Calculated properties

r2SCAN+SOC predicts that Zn incorporated on the Ag sublattice in tetragonal AgAu4 (I4/m) (25% Zn doping) has a DOS near E_F (about ±0.4 eV) of 0.287 states/eV per atom.
DFT (r2SCAN) predicts that a neutral missing C atom (site 2 of 3) in trigonal Ti5ZrC6 (P-3m1) (48-atom supercell) has a DOS near E_F (about ±0.4 eV) of 0.181 states/eV per atom.
vdW-DF3-opt1 predicts that ScZrN2 (R-3m) has a DOS near E_F (about ±0.4 eV) of 0.235 states/eV per atom.
HSE12s gives a neutral missing Ge atom (next to 3 Ge and 6 Sc) in orthorhombic Sc3Ge4 (Cmcm) (42-atom supercell) a DOS near E_F (about ±0.4 eV) of 0.328 states/eV per atom.
hybrid DFT (HSE06) gives V substituting for Mn in TiNbMnRu (P4mm) (1 in 8) a DOS near E_F (about ±0.4 eV) of 0.290 states/eV per atom.
rev-vdW-DF2 predicts that a neutral Ir vacancy (5-fold site) in La2TiIr3Si4 (P-4m2) (30-atom cell) has a DOS near E_F (about ±0.4 eV) of 0.622 states/eV per atom.
r2SCAN+rVV10 predicts that a neutral missing O atom in trigonal CrAg2O2 (P-3m1) (35-atom supercell) has a DOS near E_F (about ±0.4 eV) of 0.299 states/eV per atom, a spin polarization near E_F of 77.95 %, a net μ_spin per cell of 20.92 μB and a largest atomic spin magnetic moment of 2.545 μB.
hybrid DFT (HSE06) gives K incorporated on the Ti sublattice in cubic SnTi3 (Pm-3m) (1/24 substitution) a DOS near E_F (about ±0.4 eV) of 0.879 states/eV per atom.
DFT (r2SCAN) gives Zr substituting for Ti in Ti2Co3Ni (R-3m) (1 in 8) (remark: doubtful: the cells may be in different spin or electronic states, so their differences needn't come from the stated change) a DOS near E_F (about ±0.4 eV) of 0.939 states/eV per atom.
hybrid DFT (HSE06) gives Al incorporated on the Fe sublattice in tetragonal IrFeYSi2 (I-4m2) (1/5 substitution) a DOS near E_F (about ±0.4 eV) of 0.286 states/eV per atom.
DFT (PBEsol) predicts that Hg substituting for Ga (next to 2 Ca, 8 Ga and 2 Ir) in CaIrGa4 (Pmma) (1 in 16) has a DOS near E_F (about ±0.4 eV) of 0.304 states/eV per atom.
DFT (PBEsol) gives tetragonal Hf5CN4 (I4/mmm) (remark: doubtful) a DOS near E_F (about ±0.4 eV) of 0.252 states/eV per atom.
mBEEF gives Pt substituting for Ir in MgIrP (P21/c) (1 in 8) a DOS near E_F (about ±0.4 eV) of 0.214 states/eV per atom.
DFT (PBEsol) gives Ag incorporated on the Au sublattice (next to 2 Au, 2 In and 3 Sn) in orthorhombic Sn2InAu4 (Pbam) (1/16 substitution) (remark: doubtful) a DOS near E_F (about ±0.4 eV) of 0.323 states/eV per atom.
hybrid DFT (HSE06) gives Ga incorporated on the Nb sublattice in C15 Cr2Nb (1/8 substitution) a DOS near E_F (about ±0.4 eV) of 0.521 states/eV per atom.
OFR2 predicts that a neutral La vacancy in LaAuGa2 (R-3m) (32-atom cell) has a DOS near E_F (about ±0.4 eV) of 0.495 states/eV per atom.